N_O-W_Hf in HZO (HfZrO4) (space group Pc) (polar ortho. phase, Hf and Zr (001) planes stacked alternately, O site of coordination number 3, net charge 0, C1 defect symmetry) was studied in RPBE at r2SCAN's lattice, where its bond length N-W (at the defect) equals 1.791 Å.